Task: estimate the r2SCAN+D3(BJ) result for carbon disulfide (Pa-3) (under 2 GPa).
Answer: enthalpy relative to the P42/mnm phase -11.20 meV per atom

Task: estimate the r2SCAN+D3(BJ) result for carbon diselenide (P42/mnm) (at 3 GPa, initial structure P41212).
Answer: enthalpy relative to the P42/mnm phase -0.67 meV per atom